Simulation summary

r²SCAN predicts that HfAuZn (P-62m, No. 189) has an interband ε2 (0.5 eV) of 28, an interband ε2 (0.75 eV) of 34, an interband ε2 (1 eV) of 18, an interband ε2 (1.25 eV) of 26, an interband ε2 (1.5 eV) of 25 and an interband ε2 (2 eV) of 30. r²SCAN predicts that Co3Te2Se2 (C2/m) has an electrons per atom (filled shells, Se 4p) of 4.5 and a band centre from the Fermi level (filled shells, Se 4p) of -4.11 eV. r²SCAN+rVV10 gives Cs2Au2ZrTe4 (C222) a gap slope with pressure of -71.5 meV/GPa, a computed gap slope with log volume of 1.90 eV, a computed least direct gap slope with log volume of 0.81 eV and a hydrostatic bulk modulus of 26.6 GPa. r²SCAN+U gives AgNi₂GaF₈ (Cmmm, No. 65) an elastic constant (C44) of 3.6 GPa, an elastic constant (C55) of 35.1 GPa and an elastic constant (C66) of -0.2 GPa. r²SCAN gives hexagonal diterbium trioxide an elastic constant (C11) of 267 GPa, an elastic constant (C12) of 153 GPa, an elastic constant (C13) of 104 GPa, an elastic constant (C33) of 182 GPa, an elastic constant (C44) of 87.9 GPa and an elastic constant (C14) of 50.1 GPa. r²SCAN gives LaMgAuZn (F-43m, No. 216) a plasma frequency of 4.08 eV, a rms Fermi velocity of 5.43 ×10⁵ m/s and a resistivity times mean free path of 17.0 ×10⁻¹⁶ Ω m². r²SCAN predicts that CsRb2KAu4 (R-3m) has an electrons per atom (filled shells, Cs 5p) of 6.0, a band centre from the valence band top (filled shells, Cs 5p) of -9.11 eV, an electrons per atom (filled shells, Rb 4p) of 6.0, a band centre from the valence band top (filled shells, Rb 4p) of -11.66 eV, an electrons per atom (filled shells, K 3p) of 6.0 and a band centre from the valence band top (filled shells, K 3p) of -14.40 eV. r²SCAN predicts that Pt₂Cu₃Zn₃ (Pmmm, No. 47) has a plasma frequency of 6.47 eV, a rms Fermi velocity of 8.43 ×10⁵ m/s, a resistivity times mean free path of 10.7 ×10⁻¹⁶ Ω m², a lowest plasma frequency of 5.50 eV, a highest plasma frequency of 7.29 eV and a resistivity times mean free path along best axis of 9.29 ×10⁻¹⁶ Ω m². r²SCAN gives RbLaBe₂F₈ (R-3, No. 148) a volume of 14.5 Å³ per atom. r²SCAN gives Y₂AuZn (P4/mmm, No. 123) a states at the Fermi level per eV per atom of its element (Y 4d) of 0.67, a states at the Fermi level per eV per atom of its element (Au 5d) of 0.069 and a states at the Fermi level per eV per atom of its element (Zn 3d) of 0.010. r²SCAN predicts that CuTaNbTe4 (Pm) has a mean Bader basin volume (Cu) of 16.5 Å³, a mean Bader basin volume (Ta) of 16.1 Å³, a mean Bader basin volume (Nb) of 15.9 Å³ and a mean Bader basin volume (Te) of 31.3 Å³. r²SCAN predicts that Co₃Ge (Cmcm, No. 63) has a volume of 11.3 Å³ per atom. r²SCAN predicts that Co2Ge (P4/nmm) has a reflectance (450 nm) of 51 %, a reflectance (550 nm) of 57 %, a reflectance (633 nm) of 62 % and a reflectance (650 nm) of 62 %. r²SCAN gives Y₃MgC (Pm-3m, No. 221) an interband ε2 (3 eV) of 13 and an interband ε2 (5 eV) of 3.2. r²SCAN+U predicts that TlCoScF₆ (C2/m, No. 12) has an electron density of states mass of 2.6 m_e, an effective density of conduction states at 300 K of 1.1e+20 per cm³, a distance to the next conduction band of its spin of 0.74 eV, a hole mass of 13 m_e, a hole density of states mass of 15 m_e and an effective density of valence states at 300 K of 1.5e+21 per cm³. r²SCAN gives SrCo₂Ga (P6₃/mmc, No. 194) a width of hyperbolic range of 0.61 eV and a mean interband ε2 from 800 to 2500 nm of 14. r²SCAN+U gives Ni2TeO6 (P42/mnm) a plasma frequency of 1.03 eV, a rms Fermi velocity of 1.58 ×10⁵ m/s, a resistivity times mean free path of 83.9 ×10⁻¹⁶ Ω m², a lowest plasma frequency of 0.95 eV, a highest plasma frequency of 1.07 eV and a resistivity times mean free path along best axis of 75.2 ×10⁻¹⁶ Ω m². r²SCAN gives Ti₂NiPt₂CuZn₂ (P-4m2, No. 115) a resistivity times mean free path along worst axis of 20.6 ×10⁻¹⁶ Ω m². r²SCAN predicts that ScPt₂Ga (I4/mmm, No. 139) has a states at the Fermi level of 0.18 per eV per atom. r²SCAN gives AuS (gold monosulfide) (C2/c, No. 15) a formation energy of -0.05 eV per atom. r²SCAN predicts that La2Pd5Cu2 (P4/mmm) has a volume of 18.2 Å³ per atom. r²SCAN gives V₃Fe₃Al₂ (R3m, No. 160) a log moment slope with log volume of 4.41 and a hydrostatic bulk modulus of 180 GPa. r²SCAN gives ZrNiCuAl (P6₃mc, No. 186) a quadrupole coupling size (Ni) of 2.83 MHz, a highest NQR line (Ni) of 1.42 MHz, a field gradient Vzz (Cu) of -0.45 ×10²¹ V/m², a field gradient's asymmetry (Cu) of 0.00, a quadrupole coupling size (Cu) of 2.41 MHz and a highest NQR line (Cu) of 1.20 MHz. HSE gives CuCoPtS₄ (Imma, No. 74) a computed least direct gap of 1.83 eV, a computed band gap with spin-orbit coupling of 1.17 eV and a computed least direct gap with spin-orbit coupling of 1.83 eV.